Computed values

Formula & Space group & Functional & Shear modulus (VRH average) [GPa] & Hill-averaged Young's modulus [GPa] & c11 [GPa] & c12 [GPa] & c13 [GPa] \\
\hline
trigonal NaMgSbCl6 & P312 & PBEsol & 8.78 & 23.08 & 42.23 & 22.30 & 12.54 \\